Calculated properties

We ran r²SCAN with the gap of HSE06, with independent particles on the nickel chromium tungsten oxide Ni₂CrWO₈ in Amm2 and found that its k_film(193 nm) is 1.13 and its Re(ñ) of the film at 193 nm is 2.22.
We ran r²SCAN+rVV10 on Pt₂Se₂SiSn in R3 (temperature: 300) and found that its c-axis phonon thermal conductivity κ_ph at T = 300 K (Boltzmann transport equation, r²SCAN meta-GGA) is 10.85 W m⁻¹ K⁻¹.
We ran r²SCAN+rVV10 on Mg2ZnAs2 in Ibca (no spin) and found that its theoretical bandgap energy is 1.42 eV.
We ran r²SCAN, intrinsic part, bands filled at 300 K on the strontium bismuth antimonide SrBiSb in Cmmm and found that its spin Hall conductivity (r2SCAN) is 197 ħ/e S/cm and its SHC for spin along the spin-current direction (r2SCAN) is 246 ħ/e S/cm.